Computed values

| formula | system | method | remark | result |
|---|---|---|---|---|
| bond scission of adsorbed CH2C(C)O that gives CHC(C)O* and H* on molybdenum (111) | - | r²SCAN+rVV10//rev-vdW-DF2 | not checked against measurements | reaction energy relative to isolated adsorbed species, without coadsorbate interactions -0.20 eV |
| Cl atom transfer from adsorbed SiCl2N(CH3)2 to the Si-terminated (112) surface of tetragonal WSi2, leaving SiClN(CH3)2* | - | RPBE//rev-vdW-DF2 | not checked against measurements | reaction energy relative to isolated adsorbed species, without coadsorbate interactions -0.29 eV |
| bare W(110) | reaction AlMe2* → AlMe* + Me* (further dissociation; following AlMe3 → AlMe2* + Me*; the grafted Al is bonded to four W of the surface), 1.13 nm² cell | rev-vdW-DF2//r²SCAN+rVV10 | not checked against measurements | reaction energy ΔE -0.37 eV; reaction energy to the product, at the best site found -0.77 eV |
| elementary step N2* → 2N* on the Ru(10-15) surface | - | rev-vdW-DF2 | not checked against measurements | reaction energy relative to isolated adsorbed species, without coadsorbate interactions -1.24 eV |
| a-SiO2 with a surface OH coverage of 4.1 per nm² | reaction O-H* + Hf(OiPr)4 → O-Hf(OiPr)3* + iPrOH (Hf(OiPr)4 = tetraisopropoxohafnium) at a full inhibitor layer of acetic acid (bound by AcOH + OH* → C2H3O2* + H2O; 3.4 per nm²), 1.45 nm² cell | r²SCAN+rVV10 | not checked against measurements; one patch of a glass that a learned potential made; the slab has a lower form | reaction energy from the separated reactants to the adsorbed products -1.17 eV |
| the reaction CHCHCHCHCHCHO* → CHCHCHCHCHCO* + H* on Rh(111) | - | RPBE//rev-vdW-DF2 | not checked against measurements | reaction energy relative to isolated adsorbed species, without coadsorbate interactions -0.37 eV |